Mn2Pd3Pt3 (Pmmm) was studied in r2SCAN meta-GGA, where its field gradient Vzz (Mn) equals -0.73 ×10²¹ V/m², its field gradient's asymmetry (Mn) equals 0.73, its quadrupole coupling size (Mn) equals 5.80 MHz and its highest NQR line (Mn) equals 1.60 MHz.
LiGaUBr6 (P-31c) was studied in r2SCAN+U, where its hole mass (in the ab plane) equals 1.1 m_e and its hole mass (along c) equals 0.86 m_e.